Calculated properties

* amorphous In-Ga-Zn-O (In:Ga:Zn = 4:1:1), O atom (bonded to 3 In and 1 Zn; 2.64 Å from the defect) at interstitial H (charge -1; as H on metal; nearest metals In at 1.9 Å, In at 2.2 Å, In at 2.5 Å, In at 2.6 Å and Zn at 3.2 Å): HSE06 on r2SCAN geometries (remark: such values missed their lab check; a learned potential made the glass; usually not the lowest form at this charge; includes a lasting rearrangement of the glass) quadrupole coupling C_Q of ¹⁷O 3.36 MHz
* amorphous InGaZnO₄ with a low mass density of 4.75 g cm⁻³, O atom (neighbours Zn at 1.83 Å (which has 3 O), Ga at 1.88 Å (4 O), In at 2.08 Å (4 O); 3.21 Å from the defect) at an O vacancy (charge +2; the missing O was bonded to 2 In and 1 Zn; nearest metals Zn at 2.4 Å, Zn at 2.8 Å, In at 2.9 Å, Ga at 3.9 Å and Zn at 4.0 Å): r2SCAN (remark: such values missed their lab check; a learned potential made the glass; includes a lasting rearrangement of the glass) quadrupole coupling C_Q of ¹⁷O 4.87 MHz, field-gradient asymmetry η 0.17
* amorphous In-Ga-Zn-O (In:Ga:Zn = 4:2:3), O atom (bonded to 1 In, 1 Ga and 1 Zn at 1.83 to 2.10 Å), pristine, quenched model 4: r2SCAN (remark: such values missed their lab check; a learned potential made the glass) quadrupole coupling C_Q of ¹⁷O 4.73 MHz, field-gradient asymmetry η 0.19
* a-InZnO (In:Zn = 1:3), O atom (bonded to 1 In and 3 Zn; 3.49 Å from the defect) at an O vacancy (charge +2; the missing O was bonded to 1 In and 3 Zn; nearest metals Zn at 2.1 Å, In at 2.2 Å, Zn at 2.3 Å, Zn at 2.4 Å and In at 3.4 Å): LAK on r2SCAN geometries (remark: such values missed their lab check; a learned potential made the glass; includes a lasting rearrangement of the glass) quadrupole coupling C_Q of ¹⁷O 2.33 MHz
* amorphous In-Ga-Zn oxide (In:Ga:Zn = 5:1:3), O atom (of a hydroxyl; neighbours Zn at 2.03 Å (which has 4 O), In at 2.36 Å (6 O), In at 2.39 Å (6 O); H at 0.969 Å; 0.97 Å from the defect) at interstitial H (charge +1; as a hydroxyl; nearest metals Zn at 2.4 Å, In at 2.7 Å, Ga at 2.8 Å, In at 2.8 Å and Zn at 3.0 Å): LAK on r2SCAN geometries (remark: such values missed their lab check; a learned potential made the glass) quadrupole coupling C_Q of ¹⁷O -6.51 MHz, field-gradient asymmetry η 0.51
* amorphous In-Ga-Zn-O (In:Ga:Zn = 1:3:2), O atom (bonded to 1 Ga and 2 Zn at 1.86 to 1.91 Å), pristine, quenched model 4: HSE06 on r2SCAN geometries (remark: such values missed their lab check; a learned potential made the glass) quadrupole coupling C_Q of ¹⁷O 4.64 MHz
* amorphous Ga2O3, O atom (bonded to 3 Ga; 2.41 Å from the defect) at an O vacancy holding two H (charge +2; as one H on metal and a hydroxyl; the missing O was bonded to 4 Ga; nearest metals Ga at 1.8 Å, Ga at 2.1 Å, Ga at 2.2 Å, Ga at 2.4 Å and Ga at 3.3 Å): r2SCAN (remark: such values missed their lab check; a learned potential made the glass) quadrupole coupling C_Q of ¹⁷O 5.33 MHz, field-gradient asymmetry η 0.65
* a-InGaO (In:Ga = 3:1), O atom (bonded to 4 In; 2.40 Å from the defect) at interstitial H (charge +1; as a hydroxyl; nearest metals In at 2.6 Å, In at 2.6 Å, Ga at 2.8 Å, In at 2.8 Å and In at 3.2 Å): LAK on r2SCAN geometries (remark: such values missed their lab check; a learned potential made the glass; includes a lasting rearrangement of the glass) quadrupole coupling C_Q of ¹⁷O -1.67 MHz